Task: estimate the r²SCAN result for PdLa4N2 (space group Cmcm).
Answer: E above hull 77 meV/atom, N(E_F) 0.43 per eV per atom and bare linear specific-heat coefficient γ_b 7.07 mJ/(mol K²)

Q: What does r2SCAN+U+rVV10 give for AuNiI4 (space group C2/m)?
A: The E above hull is 67 meV/atom, the N(E_F) is 0.22 per eV per atom, the bare linear specific-heat coefficient γ_b is 3.06 mJ/(mol K²), the calculated density is 6.59 g cm⁻³ and the formation energy per atom including spin-orbit coupling is -0.080 eV/atom.

Q: What does r²SCAN give for BiP5 (space group P21/m)?
A: The E above hull is 55 meV/atom.

Task: estimate the r²SCAN result for In6Ca (space group P4/nbm).
Answer: E above hull 19 meV/atom

Q: What does r²SCAN give for TaSr5N4F2 (space group Amm2)?
A: The E above hull is 70 meV/atom, the energy of cohesion is 5.00 eV/atom and the formation energy per atom including spin-orbit coupling is -1.849 eV/atom.

Task: estimate the r²SCAN result for Ca2ZnIn8 (space group P4/mmm).
Answer: E above hull 42 meV/atom

Q: What does r²SCAN give for AlMn4V3 (space group Pmmm)?
A: The E above hull is 8 meV/atom.

Q: What does r²SCAN give for CaCu5-type LaCo5 (space group P6/mmm)?
A: The E above hull is 66 meV/atom, the energy of cohesion is 4.55 eV/atom, the N(E_F) is 0.77 per eV per atom and the bare linear specific-heat coefficient γ_b is 10.98 mJ/(mol K²).

Task: estimate the r²SCAN result for Cr2MnAl (space group F-43m).
Answer: E above hull 54 meV/atom, energy of cohesion 3.56 eV/atom, N(E_F) 0.43 per eV per atom, bare linear specific-heat coefficient γ_b 4.08 mJ/(mol K²) and calculated density 5.46 g cm⁻³

Q: What does r2SCAN+rVV10 give for C20H22F6S2Sb (space group P-1)?
A: The E above hull is 110 meV/atom, the energy of cohesion is 4.72 eV/atom, the calculated density is 1.91 g cm⁻³ and the formation energy per atom including spin-orbit coupling is -0.404 eV/atom.

Task: estimate the r2SCAN+rVV10 result for SnLa4P2 (space group Cmcm).
Answer: E above hull 30 meV/atom, energy of cohesion 5.27 eV/atom, N(E_F) 0.54 per eV per atom, bare linear specific-heat coefficient γ_b 8.89 mJ/(mol K²) and formation energy per atom including spin-orbit coupling -1.350 eV/atom

Q: What does r²SCAN give for In5CoHf (space group P4/mmm)?
A: The E above hull is 87 meV/atom.

Task: estimate the r²SCAN result for Ga3In6Ag (space group P21/c).
Answer: E above hull 59 meV/atom

Task: estimate the r²SCAN result for Ac3YP2N6 (space group P-3m1).
Answer: E above hull 12 meV/atom

Task: estimate the r²SCAN result for La4AuN2 (space group Cmcm).
Answer: E above hull 94 meV/atom, N(E_F) 0.69 per eV per atom and bare linear specific-heat coefficient γ_b 11.41 mJ/(mol K²)

Task: estimate the r2SCAN+rVV10 result for Cs6I5 (space group C2/m).
Answer: E above hull 55 meV/atom, energy of cohesion 2.67 eV/atom, calculated density 3.53 g cm⁻³ and formation energy per atom including spin-orbit coupling -1.572 eV/atom